Crystal	System	Theory	Remark	Adsorption energy (negative values indicate binding) [eV]
HCHO adsorbed on the (0001) surface of Ru precovered with 1.9 chd per nm²	1.59 nm² cell, chd: 1,3-cyclohexadiene	rev-vdW-DF2	this method missed its lab check on clean surfaces	-1.43
RuCl2(CO)3 adsorbed on Al-terminated RuAl(100) precovered with 1.9 CH3CH(CH2)CH3 per nm²	1.07 nm² cell	optB88-vdW//rev-vdW-DF2	the same calculation in rev-vdW-DF2 missed its lab check on clean surfaces; it may split as it lands	-4.66